{"compound": "non-crystalline Ga2O3", "system": "Ga atom (neighbours O at 1.89, 1.90, 1.94, 1.95 and 1.95 Å; nearest metal Ga at 2.89 Å; 4.93 Å from the defect) at an O vacancy (charge +1; the missing O was bonded to 3 Ga; nearest metals Ga at 1.8 Å, Ga at 1.9 Å, Ga at 2.2 Å, Ga at 3.4 Å and Ga at 3.5 Å)", "method": "HSE06 on r2SCAN geometries", "remark": "not checked against measurements; a learned potential made the glass; this method's Ga and In couplings were 30 to 70% too small in two measured radicals; the isotropic part lacks core polarization; this form is never the stable one in HSE06", "Fermi contact term of the ⁶⁹Ga nucleus [MHz]": 43.2, "smallest-magnitude principal component of the ⁶⁹Ga HFC tensor [MHz]": 41.0, "principal value of A(⁶⁹Ga) with the second-largest magnitude [MHz]": 41.2, "⁶⁹Ga hyperfine coupling Azz (largest-magnitude principal value) [MHz]": 47.4}